Calculated properties

1. tetragonal Pd$_{6}$SnTeS (I4mm): r2SCAN N(E$_{F}$) including spin-orbit coupling 0.51 per eV per atom
2. monoclinic PdAu$_{4}$Zn (C2/m): r2SCAN N(E$_{F}$) including spin-orbit coupling 0.32 per eV per atom
3. monoclinic La$_{3}$Ir$_{4}$Al$_{7}$ (C2/m): r2SCAN N(E$_{F}$) including spin-orbit coupling 0.51 per eV per atom, cohesive energy per atom with spin-orbit coupling (SOC) 5.26 eV/atom
4. orthorhombic ScIrGa (Pnma): r2SCAN N(E$_{F}$) including spin-orbit coupling 0.50 per eV per atom